Calculated properties

| formula | space group | case | theory | remark | shortest O-B distance [Å] | shortest O-Nb distance [Å] | distance of O from the nearest ideal B site [Å] | length of O's hop [Å] |
|---|---|---|---|---|---|---|---|---|
| NbB2 | P6/mmm | O migration by the interstitial mechanism, at the highest saddle for diffusion in three dimensions, O next to 2 B and 3 Nb | r2SCAN | the real crystal is probably full of vacancies, unlike this ideal one | 1.82 | 2.04 | 1.67 | 1.05 |